Computed values

Calculations on Bi₂Se₃ [Pnma, No. 62] with r2SCAN+rVV10 (remark: doubtful) yield a directionally averaged hole effective mass (harmonic mean) of 0.549 m0. In experiments on Bi2Se3 (R-3m), the hole mass is 0.12 m_e. With mBJ, we obtain for YLuTa₂O₈ [C2, No. 5] a directionally averaged hole effective mass (harmonic mean) of 2.422 m0. Calculations on Ge₄SSeTe₂ [Pm, No. 6] with DFT (LDA) yield a directionally averaged hole effective mass (harmonic mean) of 0.503 m0. Calculations on AuBr [P4₂/ncm, No. 138] with PBE+D3 (remark: doubtful) yield a directionally averaged hole effective mass (harmonic mean) of 0.576 m0. Calculations on WSSe [P-6m2] (+2% biaxial strain in the (0001) plane) with GFN1-xTB (tight binding) yield a directionally averaged hole effective mass (harmonic mean) of 0.659 m0, a strain-induced change in total energy of 9.809 meV/atom and a mean in-plane stress (negative in compression) of 4.177 GPa. Calculations on Al₂SeS [P6̄m2, No. 187] with r2SCAN+rVV10 yield a directionally averaged hole effective mass (harmonic mean) of 0.529 m0. Calculations on Mg₅CdO₆ [C2/m, No. 12] (+1.5% biaxial strain in the (001) plane, other dimensions held) with DFT-PBEsol (remark: doubtful) yield a directionally averaged hole effective mass (harmonic mean) of 1.270 m0. Calculations on CdZn₅SeTe₅ [P3m1, No. 156] with DFT (LDA) yield a directionally averaged hole effective mass (harmonic mean) of 0.213 m0. Calculations on GeSn₅N₈ [Pm, No. 6] with DFT-r2SCAN (remark: doubtful) yield a directionally averaged hole effective mass (harmonic mean) of 2.668 m0. Calculations on In₄PAs₃ [I4̄2m, No. 121] with DFT-r2SCAN yield a directionally averaged hole effective mass (harmonic mean) of 0.060 m0. Calculations on CaSnPbCl₆ [P312, No. 149] (+1.2% biaxial strain in the (0001) plane) with revTPSS yield a directionally averaged hole effective mass (harmonic mean) of 0.852 m0. Calculations on GaAlO₃ [R3m, No. 160] (+2% biaxial strain in the (0001) plane) with PBE+D3 yield a directionally averaged hole effective mass (harmonic mean) of 0.733 m0.